{"compound": "dried a-SiO2 with strained, exposed Si sites and 1.4 free OH/nm²", "system": "reaction MoCl5 → MoCl4* + Cl* at a full inhibitor layer of aniline (bound by aniline → C6H6N* + H*; 1.4 per nm²), 10 Pa gas pressure, 1.45 nm² cell", "method": "transition-state theory on r2SCAN+rVV10", "remark": "not checked against measurements; one patch of a glass that a learned potential made; the product can fall back, so it assumes a further step that takes 1 s; the slab has a lower form; with estimated vibrations", "log10 of the net rate per site in s⁻¹ at 250 °C, ignoring competing reactions": -5.9, "log10 of the net rate per site in s⁻¹ at 400 °C, ignoring competing reactions": -7.6, "log10 of the net rate per site in s⁻¹ at 550 °C, ignoring competing reactions": -8.6}